Computed values

Al$_{2}$GaMg (space group P4/mmm), (1 1 2) surface plane; r²SCAN; work function: 4.14 eV
Mg$_{7}$La$_{4}$Ge$_{6}$ (space group C2/m), (3 1 $\bar{4}$) surface plane; r²SCAN; work function: 3.53 eV
Al$_{8}$Zr$_{3}$C$_{8}$S$_{2}$ (space group P$\bar{3}$m1), (0001) surface plane; r²SCAN; work function: 5.84 eV
AlZn$_{2}$Nb (space group P4/mmm), (1 1 1) surface plane; r²SCAN; work function: 4.58 eV
WNiPt (space group C2/c), (010) surface, no spin; r²SCAN; work function: 5.34 eV
ThLaB$_{4}$C$_{2}$ (space group R$\bar{3}$m), (10$\bar{1}$4) surface plane; r²SCAN; work function: 2.87 eV
Zr$_{2}$Si$_{3}$ (space group Pmmn), (1 1 1) surface plane; GGA-PBEsol; work function: 4.15 eV
Zr$_{10}$Sc$_{5}$Cu$_{4}$N$_{20}$ (space group C2/m), (0 0 1) surface plane; r²SCAN; work function: 5.08 eV
Ni2Pd4Cu3In3 (space group I4/mmm), (101) surface, no spin; r²SCAN; work function: 4.47 eV
Mn3Os2Ir4 (space group I4/mmm), (105) surface; r²SCAN; work function: 4.72 eV
AlTi$_{3}$N (space group Cmcm), (0 1 1) surface plane; r²SCAN; work function: 3.84 eV
Zr$_{9}$O$_{2}$N$_{4}$ (space group P$\bar{3}$c1), (11$\bar{2}$3) surface plane; r²SCAN; work function: 3.59 eV
Nb$_{14}$O$_{17}$ (space group Cmmm), (0 1 0) surface plane; r²SCAN; work function: 2.97 eV
Pd$_{3}$Ge (space group Pnma), (0 1 1) surface plane; r²SCAN; work function: 4.75 eV
BaCaPd4Si4 (space group Pmma), (013) surface; r²SCAN; work function: 3.49 eV
Ac$_{3}$GeS$_{2}$ (space group C2/c), (1 3 1) surface plane; r²SCAN; work function: 2.44 eV